Simulation summary

| compound | space group | theory | result |
|---|---|---|---|
| Hf4IrAu | No. 123 | DFT (r2SCAN) | absorption of a small sphere in water (400 to 700 nm) 13 μm²/μm³; absorption of a small sphere in water (700 to 1350 nm) 5.4 μm²/μm³ |
| CaAg2Bi2 | Cmcm | r²SCAN+rVV10 | absorption of a small sphere in water (400 to 700 nm) 22 μm²/μm³; absorption of a small sphere in water (700 to 1350 nm) 4.5 μm²/μm³ |
| HfMoFe4 | No. 216 | DFT (r2SCAN) | net moment 1.62 μB per atom |
| Y3Pt7Cu2 | No. 166 | DFT (r2SCAN) | resistivity times mean free path along worst axis 19.4 ×10⁻¹⁶ Ω m² |